First-principles data

- methylated amorphous SiO$_2$ with 2.8 Si-CH$_3$/nm² and 1.4 OH/nm² (model of SiOCH), reaction O-H* + Ru(dmpd)2 → O-Ru(dmpd)* + Hdmpd (Ru(dmpd)2 = bis(2,4-dimethylpentadienyl)ruthenium), 1.45 nm² cell: r²SCAN+rVV10 (remark: this method missed its lab check on barriers; one patch of a glass that a learned potential made; the saddle may be that of another motion; the slab may have a lower form) activation barrier (from the adsorbed state) 1.35 eV, transition-state energy (relative to the separated reactants) 0.42 eV
- cobalt metal (Fm-3m, no. 225), unsupported nanowire of diameter 0.48 nm with its axis along [100], made, 6 atoms per repeat: r²SCAN on rescaled PBEsol geometries (remark: not checked against measurements) excess energy over the bulk crystal (0 K) 1.596 eV/atom, excess energy per nominal surface area (0 K) 2.86 J/m²
- low-density amorphous InGaZnO$_4$ (5.53 g/cm³), O atom (bonded to 3 In; 3.61 Å from the defect) at interstitial H (charge -1; as a hydroxyl; nearest metals Ga at 2.4 Å, Zn at 2.5 Å, Zn at 2.5 Å, Zn at 2.9 Å and Ga at 3.1 Å): DFT (r2SCAN) (remark: such values missed their lab check; a learned potential made the glass; it may ionize in a larger cell; metals trap two of the electrons, and in HSE06 such forms are almost never as stable as charge +1; includes a lasting rearrangement of the glass) quadrupole coupling C_Q of ¹⁷O 3.55 MHz, field-gradient asymmetry η 0.52
- Si(100)-2×1 with both atoms of every dimer capped by a single H, reaction Si-H* + Hf(NEt2)4 → Si-Hf(NEt2)3* + HNEt2 (ligand exchange on a hydrogen-ended surface), 1.18 nm² cell: transition-state theory on HSE06-D3(BJ)//r²SCAN+rVV10 (remark: not checked against measurements; a lower path may exist; crowded by its periodic images) log10 of the rate constant of crossing the barrier in s⁻¹ (from the adsorbed state, 100 °C) 4.4, log10 of the rate constant of crossing the barrier in s⁻¹ (from the adsorbed state, 200 °C) 6.2, log10 of the rate constant of crossing the barrier in s⁻¹ (from the adsorbed state, 300 °C) 7.4, log10 of the rate constant of crossing the barrier in s⁻¹ (from the adsorbed state, 400 °C) 8.2
- one Cu atom on a perfect, vacancy-free 1T-HfSe$_2$ ML sheet (freestanding): rev-vdW-DF2 on r²SCAN+rVV10 geometries (remark: not checked against measurements; may not be converged) barrier to pass through the sheet from where it lands 1.80 eV
- gaseous MoCl3(PMe3), name: trichloro(trimethylphosphine)molybdenum: ωB97M-V//ωB97X-D3(BJ) (remark: not checked against measurements; a ground state's spin is unsure) vertical ionization energy 7.21 eV, adiabatic ionization energy 6.66 eV, vertical electron affinity 1.22 eV, adiabatic electron affinity 2.25 eV
- AlF3 adsorbed on Al-terminated γ-TiAl(110): RPBE//rev-vdW-DF2 (remark: the same calculation in rev-vdW-DF2 missed its lab check) adsorption energy (negative if bound) -1.66 eV, formation energy (against Al(s), HF(g) and H2(g)) -5.17 eV
- aluminium arsenide, nitrogen replacing arsenic, neutral, 1e20 defects/cm³: PBEsol (partly with r²SCAN force constants) + T-matrix and Boltzmann transport (remark: the same calculation in r2SCAN missed its lab check) mean phonon-defect scattering rate from the force-constant change alone (0.5 THz) 0.0037 ns⁻¹, mean phonon-defect scattering rate from the force-constant change alone (1 THz) 0.11 ns⁻¹, mean phonon-defect scattering rate from the force-constant change alone (1.5 THz) 1.3 ns⁻¹, mean phonon-defect scattering rate from the force-constant change alone (2 THz) 8.7 ns⁻¹, mean phonon-defect scattering rate from the force-constant change alone (3 THz) 92 ns⁻¹, mean phonon-defect scattering rate from the force-constant change alone (4 THz) 120 ns⁻¹
- amorphous Si$_3$N$_4$ film surface with NH$_2$ and NH site densities of 4.3 and 4.3 nm⁻², respectively, reaction N-H* + PH2(tBu) → N-PH2* + isobutane (PH2(tBu) = (tert-butyl)phosphine), 1.16 nm² cell, gas at 10 Pa: transition-state theory on rev-vdW-DF2//r²SCAN+rVV10 (remark: this method missed its lab check on sticking probabilities; its edge-sharing tetrahedra may be unusually reactive; one patch of a glass that a learned potential made; the slab has a lower form; with estimated vibrations) log10 of the net rate per site in s⁻¹, ignoring competing reactions (150 °C) -27.3, log10 of the net rate per site in s⁻¹, ignoring competing reactions (250 °C) -22.2, log10 of the net rate per site in s⁻¹, ignoring competing reactions (350 °C) -18.7, log10 of the net rate per site in s⁻¹, ignoring competing reactions (450 °C) -16.2
- gas-phase RuOF2 fragmenting into RuF2 and atomic oxygen: r²SCAN-D4//ωB97X-D3(BJ) (remark: not checked against measurements) bond dissociation energy at 0 K 4.46 eV
- outward diffusion of H at the stepped Mo(321) surface, the most weakly bound atom of an adsorbed layer of 10.8 H atoms/nm² (6 per cell), with the others left on the surface, from its most stable site up to 2.15 Å deep to that on the surface: r²SCAN+rVV10 on rescaled rev-vdW-DF2 geometries (remark: not checked against measurements; a lower route may have been missed) overall barrier (without zero-point energy) 0.26 eV
- pristine NiSi(010) in the Pnma setting with b as the smallest lattice parameter, surface Ni atom (bonded to 4 Si, and to I of the adsorbate; level with the adsorbate-free surface's top heavy atom; one of 4 alike) beside reacted SiI4 (split into I2Si (on Ni and Si) and 2 × I (on Ni and Si)), coverage 0.89 per nm²: r²SCAN+rVV10 (remark: the thin slab distorts; the surface is metastable, as it has a lower form; other products may be lower) shortest bond length Ni-Si 2.25 Å, longest bond length Ni-Si 2.29 Å, bond length Ni-I (to the adsorbate) 2.81 Å